First-principles data

We ran r2SCAN with half a core hole on the mean spectrum of 8 random O atoms in amorphous ternary oxide containing gallium and zinc in a mole ratio of 1 to 2 (quenched sample no. 4, free of defects, convolved with a 1 eV broadening function, energies calibrated on the observed peak of ZnO) (remark: such values missed their lab check; a learned potential made the glass) and found that its O K-edge XANES onset energy at σ = 0.25 Mb is 532.22 eV, its E_centroid (O K-edge XAS, 528–548 eV) is 539.08 eV and its energy of the sole O K-edge XANES peak is 536.2 eV. We ran r2SCAN with a full core hole on an O atom (neighbours Ga at 1.83 Å (which has 4 O), Zn at 1.94 Å (4 O), Zn at 1.99 Å (4 O)) in amorphous ternary oxide containing gallium and zinc in a mole ratio of 1 to 1 (quenched sample no. 7, free of defects, convolved with a 1 eV broadening function, energies calibrated on the observed peak of ZnO) (remark: such values missed their lab check; a learned potential made the glass) and found that its O K-edge XANES onset energy at σ = 0.25 Mb is 532.23 eV, its E_centroid (O K-edge XAS, 528–548 eV) is 538.52 eV, its position of the 1st of 2 absorption peaks at the O K edge is 534.6 eV and its energy of the 2nd of 2 peaks in the O K-edge XANES is 540.9 eV. We ran r2SCAN with a full core hole on an O atom (neighbours Ga at 1.87 Å (which has 5 O), Ga at 1.90 Å (5 O), Zn at 1.93 Å (4 O)) in a-InGaZnO4 (low density, 5.53 g/cc) (quenched sample no. 7, free of defects, convolved with a 1 eV broadening function, energies calibrated on the observed peak of ZnO) (remark: such values missed their lab check; a learned potential made the glass) and found that its O K-edge XANES onset energy at σ = 0.25 Mb is 532.44 eV, its E_centroid (O K-edge XAS, 528–548 eV) is 538.76 eV, its position of the 1st of 2 absorption peaks at the O K edge is 534.9 eV and its energy of the 2nd of 2 peaks in the O K-edge XANES is 538.8 eV. We ran LAK with a full core hole on r2SCAN geometries on an O atom (of a hydroxyl; neighbours Zn at 2.01 Å (which has 4 O), Ga at 2.04 Å (5 O), Zn at 2.23 Å (5 O); H at 0.987 Å; 0.99 Å from the defect) at interstitial H (charge +1; as a hydroxyl; nearest metals In at 2.5 Å, Zn at 2.5 Å, Zn at 2.5 Å, Ga at 2.7 Å and Ga at 3.0 Å) in amorphous multicomponent oxide with In, Ga and Zn cations in a mole ratio of 3:1:2 (convolved with a 1 eV broadening function, energies calibrated on the observed peak of ZnO) (remark: such values missed their lab check; a learned potential made the glass) and found that its O K-edge XANES onset energy at σ = 0.25 Mb is 533.87 eV, its E_centroid (O K-edge XAS, 528–548 eV) is 539.47 eV, its position of the 1st of 3 absorption peaks at the O K edge is 536.2 eV, its energy of the 2nd of 3 peaks in the O K-edge XANES is 538.0 eV and its position of the 3rd of 3 oxygen K-edge X-ray absorption peaks is 540.7 eV.